Simulation summary

formula & space group & system & method & remark & result \\
\hline
HfO$_{2}$ & P4$_{2}$/nmc & neutral native Hf interstitial, +3% biaxial (001) strain, 24-atom supercell, O-rich conditions & WC & doubtful: it includes the strain energy of another functional's geometry & E$_{f}$ 14.5 eV \\
ordered Sn$_{0.5}$Si$_{0.5}$O$_{2}$ & C222$_{1}$ & P atom occupying an O lattice site (site 1 of 2), 1/16 substitution & r²SCAN & doubtful: it includes the strain energy of another functional's geometry & energy of substitution 4.7 eV \\
Hf$_{2}$Al$_{3}$ & Fdd2 & neutral native Al interstitial, 30-site supercell, μ_Hf at the Hf-rich limit & r²SCAN & - & E$_{f}$ 4.2 eV \\
IrNiGe$_{2}$(100) surface & Pmn2$_{1}$ & 3.6 Å thick & LDA & - & calculated E$_{gap}$ 0.0 eV \\